DFT-r2SCAN run on SnAsF in F-43m finished: calculated band gap = 0.00 eV
DFT-PBE run on MnSiS3, 2D form finished: calculated band gap = 0.00 eV
PBE+D3(BJ) run on ordered InP0.5As0.5 in R3m, -2.4% biaxial strain in the (0001) plane finished: calculated band gap = 0.00 eV
vdW-DF-cx run on MgSr2TeO6 in P4/mmm, P4/mmm order with 67% unlike pairs finished: calculated band gap = 1.14 eV
vdW-DF run on Co3PtNi4Si4 in Pm, +1.2% shear strain between [010] and [100] finished: calculated band gap = 0.00 eV
DFT-PBEsol run on Cs2PdAuF6 in Fm-3m finished: calculated band gap = 0.00 eV
DFT-PBEsol run on ordered Hf0.4Ti0.6N in I4/mmm, +2.25% uniaxial strain along [100] finished: calculated band gap = 0.00 eV
r2SCAN+rVV10 run on ordered AlAs0.5Sb0.5 in R3m, -1.5% uniaxial strain along [0001] finished: calculated band gap = 0.88 eV
DFT (LDA) run on Ge3Si5 in Cm, at 2 GPa finished: calculated band gap = 0.19 eV
HSEsol run on h-ScN finished: calculated band gap = 1.36 eV [measured: ScN (Fm-3m): band gap 0.9 eV]
DFT-r2SCAN run on TiCuAl2 in Imm2, +4.5% uniaxial strain along [010] finished: calculated band gap = 0.00 eV
DFT-HSE06 run on TiMnO4 in Pmn2_1 (remark: not the ground state) finished: calculated band gap = 2.93 eV